First-principles data

A15 V3Ga (Pm-3n) (-3% biaxial strain in the (001) plane) was studied in PET-MAD-S 1.6 (machine-learned potential), where its E(ε) − E(0) equals 11.06 meV/atom and its average in-plane stress (tensile positive) equals -5.960 GPa.
Within DFT-PBEsol, NiCu2Sn (P4/mmm) is found to have a θD^el of 336.5 K.
Within Stillinger-Weber (force field), Cd6S5Se (P31m, no. 157) is found to have a K0 of 60 GPa.
S4Te2W3 (P1, no. 1) was studied in DFT-HSE06 (remark: doubtful: it includes the strain energy of another functional's geometry), where its formation energy from the elements equals -0.62 eV per atom.
Within DFT-PBEsol, Au2C8CsN8Rb5 (P1, no. 1) (remark: doubtful) is found to have a hole effective mass (harmonic mean over directions) of 7.989 mₑ.
Within HSE06+BSE, Sc2CdO4 (R3m) is found to have a binding energy of the first direct exciton of 0.502 eV, an energy of the first bright exciton of 3.234 eV and a refractive index at 589 nm including excitonic effects of 2.143.
Within MACE-MPA-0 (machine-learned potential), Pb2ZrTiO6 (Cm) (-1.5% biaxial strain in the (010) plane) (remark: without LO-TO splitting) is found to have a highest phonon wavenumber at q = 0 (without LO–TO splitting) of 723 cm-1.
As4Ga5In2P3 (R3m, no. 160) was studied in LC-ωPBE, where its calculated Eg equals 5.91 eV.
Cd3OSeTe4Zn3 (Cm, no. 8) was studied in DFT-PBEsol (remark: doubtful: the cell and its end members may not have kept one structure), where its mixing energy relative to Cd3Zn3Se2Te4 and Cd3Zn3O2Te4 in the Cm structure equals 33.75 meV/atom.
GeInS3 (C2/m, no. 12) (under biaxial strain of -1% in the (001) plane) was studied in r2SCAN+D3(BJ), where its maximum first-shell bond length around sulfur equals 2.258 Å and its strain component in the direction normal to (001) equals 1.309 %.
Within DFT-r2SCAN, GeLaPd2Si (I4mm, no. 107) is found to have a softest optical mode frequency at q = 0 (negative if unstable) of 76.58 cm-1.
Within DFT-PBEsol, Zr3NbCN3 (Amm2) is found to have a K0 of 273 GPa.
HfZrTi2N4 (I4/mmm) was studied in DFT-PBEsol, where its formation energy from the elements equals -1.86 eV per atom.
Within DFT-r2SCAN, SrLa2Hg3 (P4/mmm) (remark: without LO-TO splitting) is found to have a highest phonon wavenumber at q = 0 (without LO–TO splitting) of 105 cm-1.
Within PBEsol+DMFT, AlGeMo6 (Pm-3, no. 200) is found to have a long-time d-shell moment in the paramagnet (maximum over sites) of 0.025 μB, a maximum instantaneous local moment of a d shell of 1.752 μB and a quasiparticle mass enhancement of 1.102.
SeTe5Zr3 (P3m1, no. 156) (under biaxial strain of -0.8% in the (0001) plane) was studied in r2SCAN+D3(BJ), where its strain component in the direction normal to (0001) equals 0.377 %.